Calculated properties

* half-Heusler MnCoSb [F-43m]: DFT (r2SCAN) average Mn Bader charge 0.72 e, average Co Bader charge -0.55 e, average Sb Bader charge -0.18 e
* TaNbRhIr [I-4m2]: DFT (r2SCAN) unscreened plasma energy of the conduction electrons 6.93 eV, lowest of the three principal unscreened plasma energies 5.71 eV, lowest bulk plasmon energy 13.35 eV, solar energy absorption of an opaque layer 36 %, visible light transmission (VLT) through a 10 nm film 13 %, spectral width of the indefinite-permittivity range 0.00 eV
* Mg2Ir2AgZn5 [P4/mbm]: DFT (r2SCAN) interband contribution to ε2 at 0.5 eV 99, interband contribution to ε2 at 0.75 eV 67, interband contribution to ε2 at 1 eV 59, interband contribution to ε2 at 1.25 eV 34, interband contribution to ε2 at 1.5 eV 21, interband contribution to ε2 at 2 eV 17
* PdCrO4 [I4_1md]: DFT (r2SCAN) calculated band gap Eg 0.00 eV
* K2NpZr2S6 [C2/m]: r2SCAN+rVV10 n(K 3p) per atom summed over filled states 6.0, K 3p-band center vs. EF (occupied states) -15.09 eV, n(Np 6d) per atom summed over filled states 2.2, n(Np 5f) per atom summed over filled states 4.1, Np 5f-band center vs. EF (occupied states) -1.35 eV, n(Zr 4d) per atom summed over filled states 2.7
* Ac3Ni2MnO9 [P-3m1]: r2SCAN+U saturation magnetisation μ_0M_s 0.39 T, spin polarization at the Fermi level 100 %
* Sc3MgAl12 [P4/mmm]: DFT (r2SCAN) density of states at the Fermi energy 0.33 per eV per atom
* Sr2AgF6 [P-1]: DFT (r2SCAN) B/G 2.13, longitudinal sound velocity 4.52 km/s, transverse speed of sound 2.43 km/s, mean sound velocity vm 2.71 km/s, TD 324 K, minimum lattice thermal conductivity κ_min 0.84 W m⁻¹ K⁻¹